First-principles data

We ran r²SCAN+rVV10 on an isolated slab with 12 metal-atom layers built from bulk antipolar Pbca HfO$_2$ in the (201) orientation (indexed on a 10.0 × 5.2 × 5.0 Å cell, bare) (remark: not checked against measurements) and found that its surface energy (mean of both faces) is 1.99 J/m², its energy relative to the bulk monoclinic (P21/c) phase is 406.2 meV per cation, its energy of the crystal that it was cut from relative to the bulk monoclinic (P21/c) phase is 24.0 meV per cation and its magnitude of the difference between its faces' vacuum levels is 0.00 eV.
We ran HSE06 on r²SCAN+rVV10 geometries on a freestanding (010)-oriented Hf$_{0.5}$Zr$_{0.5}$O$_2$ thin film 4 cation layers thick, cut from the ferroelectric orthorhombic Pca2_1 phase (polar axis c, Hf and Zr in alternate planes, with 2 H2O taken up on each face per 27 Å² cell) (remark: the same calculation in r2SCAN+rVV10 missed its lab check) and found that its surface energy (mean of both faces, relative to the crystal and free H2O at 0 K) is -0.03 J/m² and its energy change from the bare film (per H2O taken up, negative if favorable) is -1.527 eV.
We ran one-shot HSE06 on r²SCAN+rVV10 orbitals and geometries on free-standing wz-GaN(10$\bar{1}$0) (bulk space group P6_3mc, thickness of 7 cation layers) (bare) (remark: not checked against measurements) and found that its surface energy (mean of both faces) is 1.79 J/m² and its energy relative to the bulk wurtzite (P63mc) phase is 264.1 meV per cation.
When a free-standing (110) slab of tetragonal (P42/nmc) ZrO$_2$ with 6 cation layers (indexed on a 3.6 × 3.6 × 5.2 Å cell, with 1 × (O replaced by 2 F) on each face per 26 Å² cell) is calculated with r²SCAN on r²SCAN+rVV10 geometries (remark: not checked against measurements; it may have no barrier to the lower form; only metastable), the surface energy (mean of both faces, relative to the crystal and free HF and H2O at 0 K) is 0.27 J/m², the energy relative to the bulk monoclinic (P21/c) phase and free HF and H2O at 0 K is 154.7 meV per cation, the energy change from the bare film (per O replaced by 2 F, taking up HF and giving off H2O, negative if favorable) is -2.645 eV and the magnitude of the difference between its faces' vacuum levels is 0.05 eV.
When the (5 5 7) surface plane of Rh (elemental rhodium) [Fm$\bar{3}$m, no. 225] (unreconstructed, vicinal to (111)) is calculated with RPBE on rescaled PBEsol geometries (remark: not checked against measurements), the surface energy is 1.99 J/m².
We ran RPBE on rescaled PBEsol geometries on the (3 2 -1) surface of MoSi$_2$ (moly disilicide) (C11b structure, unreconstructed, vicinal to (110), third lowest-energy edge termination in PBEsol at midway chemical potentials, whose least coordinated atom is Mo with 5 neighbours, with 1 fewer Si atom per period than the crystal and its terraces would have) (remark: not checked against measurements) and found that its surface energy (chemical potentials midway between the pure elements' limits) is 2.43 J/m².
We ran LDA on r²SCAN+rVV10 geometries on a free-standing (01-11) film of 6 cation layers cut from hexagonal (P-3m1) La2O3 (indexed on a 3.9 × 3.9 × 6.1 Å cell, 2×1 cell, with 1 NH3 taken up on each face per 55 Å² cell) (remark: not checked against measurements) and found that its surface energy (mean of both faces, relative to the crystal and free NH3 at 0 K) is 0.60 J/m², its energy relative to the bulk hexagonal (P-3m1) phase and free NH3 at 0 K is 172.3 meV per cation and its energy change from the bare film (per NH3 taken up, negative if favorable) is -0.854 eV.
We ran PBEsol on r²SCAN+rVV10 geometries on a freestanding (110)-oriented rutile GeO$_2$ (P42/mnm) film 2 cation layers thick (bare) (remark: not checked against measurements) and found that its surface energy (mean of both faces) is 0.81 J/m², its energy relative to the bulk rutile (P42/mnm) phase is 453.1 meV per cation and its magnitude of the difference between its faces' vacuum levels is 0.00 eV.
We ran r²SCAN+rVV10//rev-vdW-DF2 on the (10$\bar{1}$2) surface plane of NbSi$_2$ (niobium disilicide) [P6$_4$22, no. 181] (outer planes as cut: Si2/Si/NbSi/Nb at depths of 0.0/0.5/0.9/1.3 Å) (remark: not checked against measurements) and found that its surface energy (at mid-range chemical potentials) is 2.23 J/m².
When a free-standing (001) film of 6 cation layers cut from anatase (I41/amd) TiO2 (2×2 cell, with 1 NH3 taken up on each face per 57 Å² cell) is calculated with LDA on r²SCAN+rVV10 geometries (remark: not checked against measurements), the surface energy (mean of both faces, relative to the crystal and free NH3 at 0 K) is 0.89 J/m² and the energy change from the bare film (per NH3 taken up, negative if favorable) is -1.554 eV.
When a substrate-free film of 5 cation layers cut parallel to (001) from crystalline SnO$_2$ of the α-PbO$_2$ structure type (Pbcn) (indexed on a 4.7 × 5.7 × 5.2 Å cell, bare) is calculated with one-shot HSE06 on r²SCAN+rVV10 orbitals and geometries (remark: not checked against measurements), the surface energy (mean of both faces) is 1.56 J/m², the energy relative to the bulk rutile (P42/mnm) phase is 587.6 meV per cation and the energy of the crystal that it was cut from relative to the bulk rutile (P42/mnm) phase is 59.5 meV per cation.
Experiment gives Cu (Fm-3m) a mean surface energy of 1.67 J/m². We ran r²SCAN+rVV10 on rescaled PBEsol geometries on the (2 4 3) surface plane of Cu (copper) [Fm$\bar{3}$m, no. 225] (unreconstructed, vicinal to (111)) (remark: not checked against measurements) and found that its surface energy is 2.06 J/m².